DFT results

a-HfO2 with an OH site density of 6.7 sites/nm², reaction O-[C6H12BO2]* + HfCl4 → O-HfCl3* + [C6H12BO2]Cl at a full inhibitor layer of pinacolborane (bound by HBpin + H* → BC6H12O2* + H2; 3.3 per nm²), 1.19 nm² supercell, gas pressure 10 Pa / transition-state theory on ωB97M-V//r2SCAN+rVV10 (remark: not checked against measurements; a surface atom is drawn up, over an unknown barrier; an unconfirmed saddle; includes a rearrangement of the surface; one patch of a glass that a learned potential made; other bonds change too; the top may be a constrained point on the way into the layer; with estimated vibrations) / Arrhenius activation energy of the reaction from the adsorbed state (250 °C) 1.39 eV / log10 of the rate constant of the reaction from the adsorbed state in s⁻¹ (250 °C) -2.0 / log10 of the reverse rate constant in s⁻¹ (250 °C) 4.0 / log10 of the reaction probability per collision (250 °C) -14.8